Simulation summary

Calculations on the fragmentation of gas-phase TiF(NH3)⁺ to NH3⁺ and neutral TiF with ωB97M-V//ωB97X-D3(BJ) (remark: not checked against measurements) yield a fragmentation energy at 0 K of 5.37 eV.

With r2SCAN+rVV10, we obtain for the reaction GaCl3(g) → GaCl2* + Cl* (dissociative adsorption; GaCl2 goes to the Ga atom and Cl to the As atom) at a threefold atom at the trench's edge and the dimer atom that it bears (bare Ga and bare As) on adsorbate-free GaAs(001)-β2(2×4) (2.55 nm² cell) (remark: this method missed its lab check on barriers; one fragment hasn't reached its own site) an Ea from the adsorbed state of 1.85 eV and an apparent activation energy (TS relative to the separated reactants) of 0.19 eV.

With hybrid DFT (HSE06), we obtain for O interstitial defect in amorphous InGaZnO4 (at a site where it rests at charge 0 as a peroxide ion, with O bonded to Ga at 1.96 Å, Zn at 2.07 Å, In at 2.38 Å, and O bonded to Ga at 2.05 Å, Ga at 2.12 Å, In at 2.38 Å) (remark: a learned potential made the glass; not checked against measurements, and a related check on crystals missed; the RPA puts such levels lower in energy; one site in one model; includes a lasting rearrangement of the glass) a (0/2-) defect level below the bottom of the conduction band of 1.10 eV.

With harmonic transition-state theory on rev-vdW-DF2, we obtain for the reaction Zr(CH3)(Cp)* → Zr(CH3)* + (Cp)* on Si-terminated ZrSi2(021) (axes c < a < b) (remark: this method missed its lab check on barriers) a 200 °C forward rate constant, log10(k/s⁻¹) of -7.7, a 300 °C forward rate constant, log10(k/s⁻¹) of -3.8, a 400 °C forward rate constant, log10(k/s⁻¹) of -1.1 and a log10 of the reverse rate constant in s⁻¹ at 300 °C, per site at unit coverages of 4.9.

With harmonic transition-state theory on optB88-vdW//rev-vdW-DF2, we obtain for the splitting of CHNH2* into NH2* and CH* on the NiSi2(111) surface with silicon as the outermost layer (remark: the same calculation in rev-vdW-DF2 missed its lab check on barriers) a 200 °C forward rate constant, log10(k/s⁻¹) of 1.6, a 300 °C forward rate constant, log10(k/s⁻¹) of 3.5, a 400 °C forward rate constant, log10(k/s⁻¹) of 4.8 and a log10 of the reverse rate constant in s⁻¹ at 300 °C, per site at unit coverages of -1.5.

Calculations on the splitting of surface-bound HCN into surface-bound CH and one nitrogen adatom on the hafnium/nitrogen-terminated (100) face of HfN with optB88-vdW//rev-vdW-DF2 (remark: not checked against measurements; the program warned about an electronic state) yield a reaction energy for separately adsorbed reactants and products of 1.89 eV.

With r2SCAN+rVV10, we obtain for an Gd_Hf–V_O pair at the 180° domain wall lying in the (010) plane of the polar o-phase (Pca2₁) of HfO2 (with the tetragonal pattern reversed and the polar layers in register, which is locally Pbca, charge +1, defect at (0, 0, 0) and (0.25, -0.25, 0.25) of the non-polar parent's cell, 3-fold O site, one defect per 53 Å² of wall, wall moving with oxygen crossing the cation plane) (remark: not checked against measurements) a clean-wall barrier for an equal wall area of 0.826 eV.

Calculations on the gas-phase reaction WO2I2 + NH3 → WO2I(NH2) + HI with transition-state theory on r2SCAN-D4//PBE0-D3(BJ) (remark: not checked against measurements; the barrier from the reactants' complex may be much higher) yield a log10(k_obs/s⁻¹) under pseudo-first-order conditions, 100 Pa co-reactant, 200 °C of -3.8, a log10(k_obs/s⁻¹) under pseudo-first-order conditions, 100 Pa co-reactant, 300 °C of -2.7 and a log10(k_obs/s⁻¹) under pseudo-first-order conditions, 100 Pa co-reactant, 400 °C of -1.9.

Calculations on the CN adsorbate layer on the Si termination of TiSi(210) (axis convention b < c < a) (0.97 nm² cell) with RPBE//rev-vdW-DF2 (remark: not checked against measurements; the surface itself rearranges; at best metastable in rev-vdW-DF2) yield a ΔEf per adsorbate at θ = 11.3 nm⁻² (ref. CH4(g), NH3(g), H2(g)) of 3.55 eV.

With LAK on r2SCAN geometries, we obtain for a Ga atom (bonded to 4 O; 3.73 Å from the defect) at an O vacancy (charge 0; the missing O was bonded to 3 Ga; nearest metals Ga at 1.3 Å, Ga at 1.7 Å, Ga at 3.0 Å, Ga at 3.2 Å and Ga at 3.3 Å) in amorphous Ga2O3 (remark: such values missed their lab check; a learned potential made the glass; includes a lasting rearrangement of the glass) a ⁷¹Ga quadrupolar coupling constant C_Q of -13.1 MHz.

With r2SCAN-D4/SMD//B3LYP-D4, we obtain for the aqueous reaction with reactants H2O2 and GeH(OH)2(GeH3) and products H2O and Ge(OH)3(GeH3) (undissociated molecules at 1 mol/L in pure water, no explicit solvent) (remark: checked against only a few measurements) a ΔrG(25 °C) of -382.3 kJ mol⁻¹.

Calculations on the reaction HfCp2Cl2 → C10H9Cl2Hf* + H* (by C-H scission; HfCp2Cl2 = dichlorobis(cyclopentadienyl)hafnium) at a full inhibitor layer of butanethiol (bound by BuSH → C4H9S* + ½ H2; 5.7 per nm²), less one molecule per cell, on bare Ru(0001) surface (1.57 nm² cell, gas at 10 Pa) with transition-state theory on optB88-vdW//r2SCAN+rVV10 (remark: not checked against measurements; an unconfirmed saddle; assumes that the H is carried off; with estimated vibrations) yield a base-10 logarithm of the per-site net rate in s⁻¹ at 150 °C, assuming no competing reactions of -10.3, a base-10 logarithm of the per-site net rate in s⁻¹ at 250 °C, assuming no competing reactions of -8.7 and a base-10 logarithm of the per-site net rate in s⁻¹ at 350 °C, assuming no competing reactions of -7.5.

Calculations on gaseous Nb(OEt)2⁻ (triplet, anion of: diethoxoniobium) with ωB97M-V//ωB97X-D3(BJ) (remark: the singlet is spin-contaminated, so the true gap is probably about twice this) yield a singlet–triplet electronic energy gap (ES − ET) of 0.38 eV.

Calculations on the aqueous cleavage of the Si-O bond of Si(OSi(OH)3)2(OH)-OSi(OH)3 (a cluster model of SiO2) by F⁻ (3 further explicit waters, etchant at 1 mol/L, associative path) with B3LYP-D4/C-PCM (remark: this method missed its lab check) yield a free-energy increase ΔG at 25 °C between the two states identified by ωB97M-V as setting the barrier of 69.0 kJ mol⁻¹.

With ωB97M-V//r2SCAN+rVV10, we obtain for the reaction AlH* + F* + H2(g) → AlH2* + HF(g) at a top Al atom (originally bonded to 5 F) on amorphous AlF3 (1.39 nm² cell) (remark: not checked against measurements; a state may be metastable; one site of one small amorphous model) a reaction energy of ligand uptake of 2.20 eV.

With ωB97M-V/C-PCM//B3LYP-D4, we obtain for the aqueous oxidation of the Ge-Si bond of Ge(SiH3)(OH)2-SiH3 (a cluster model of SiGe) by H2O2 with F⁻ (3 further explicit waters, etchant at 1 mol/L, its parts already together, multistep oxidation) (remark: this method missed its lab check; the change with temperature is unreliable; ωB97M-V's barriers for Ge and SiGe are far above those from measured etch rates) a log10 of the reaction rate per bond in 1/s from the Eyring equation at 80 °C with the preassociated etchant complex at 1 M of 2.3.

Calculations on the cleavage of the Si-H bond in Si(OH)2F-H by aqueous F⁻ (3 further explicit waters, etchant at 1 mol/L, an alternative to the lowest path found, associative path) with PBE0-D3(BJ)/SMD//B3LYP-D4 (remark: this method missed its lab check) yield a Gibbs energy of activation at 25 °C taken as the largest increase from the reactants or any preceding minimum of 80.2 kJ mol⁻¹.

With HSE06 ΔSCF on r2SCAN+rVV10 geometries, we obtain for a Hf atom (in C12H30HfN3; bonded to 3 N, and to 2 N of the surface) of the adsorbed product of the step N-H* + Hf(NEt2)4 → N-Hf(NEt2)3* + HNEt2 on β-Si3N4(0001) with 6.0 NH2 and 6.0 NH per nm² (coverage 0.67 per nm²) (remark: its lab check passed, but had no case like this; its calibration, in a metal, may not carry over; the product may have lower forms; less sure for a transition metal in a compound) an EB(Hf 4f7/2) (adsorbate-free surface E_vac = 0, calibrated to one experimental line) of 19.32 eV.

Calculations on a Si atom (in C3H9Si; bonded to 3 C, and to Si of the surface) of the adsorbed product of the step SiMe3Cl → SiMe3* + Cl* on clean Si(100)-p(2×2) with buckled dimers (coverage 0.85 per nm²) with r2SCAN on r2SCAN+rVV10 geometries (remark: the product may have lower forms) yield a Bader effective charge of silicon in the ground state of 2.40 e, an atoms-in-molecules (AIM) charge on Si with the core vacancy present and its charge counted of 0.99 e and a number of electrons gained by the adsorbate on core-hole formation from Bader analysis, which overestimates the charge transfer of 1.06.

Calculations on chlorine on a lattice site (ClC) in C (space group #227) (charge -1, 2 unpaired electrons) with DFT (PBEsol) (remark: from a small supercell, whose images affect the defect strongly) yield a nearest-neighbor Cl–C distance (2 C atoms) of 1.73 Å and a d(Cl–C) for the 3rd–4th nearest C atoms of 2.05 Å.

Calculations on an In atom (bonded to 6 O; 3.91 Å from the defect) at interstitial H (charge -1; as a hydroxyl; nearest metals In at 2.6 Å, In at 2.7 Å, In at 2.8 Å, In at 2.9 Å and In at 2.9 Å) in amorphous In-Zn mixed oxide with a molar In-to-Zn ratio of 5:1 with DFT (r2SCAN) (remark: such values missed their lab check, which had only other elements; a learned potential made the glass; it may ionize in a larger cell; metals trap two of the electrons, and in HSE06 such forms are almost never as stable as charge +1; includes a lasting rearrangement of the glass) yield a ¹¹⁵In C_Q of 334 MHz and a ηQ of 0.42.

Calculations on an O atom (neighbours In at 2.05 Å (which has 4 O), In at 2.07 Å (4 O), In at 2.14 Å (6 O); 2.45 Å from the defect) at an O vacancy holding one H (charge +1; as H on metal; the missing O was bonded to 2 In and 2 Zn; nearest metals In at 2.1 Å, Zn at 2.2 Å, Zn at 2.6 Å, In at 2.6 Å and Zn at 3.3 Å) in amorphous In-Zn mixed oxide with a molar In-to-Zn ratio of 2:1 with LAK ΔSCF on r2SCAN geometries (remark: not checked against measurements; a learned potential made the glass; without the cell's charged background, about 0.2 eV higher per unit of positive charge) yield an O 1s core-level binding energy shift relative to the O average in the defect-free film of 0.33 eV.

Calculations on the reaction Ni(TMEDA)* + 2 Cl* → NiCl2(TMEDA)(g) (TMEDA = tetramethylethylenediamine) at the added Ni atom (originally bonded to 4 Cl) on NiCl2(10-14) with a single NiCl2 unit added (1.44 nm² cell) with HSE06-D3(BJ)//r2SCAN+rVV10 (remark: not checked against measurements) yield a ΔE_des of the etch product of 1.45 eV.

With ωB97M-V with measured sublimation enthalpies and rev-vdW-DF2's formation energy of the solid, we obtain for RuF5(g) + 9/2 SiHCl3(g) → RuSi(s) + 9/4 SiCl4(g) + 5/4 SiF4(g) + 9/2 HCl(g) (remark: this method missed its lab check) a heat of reaction at 298 K (ΔH) of -10.13 eV.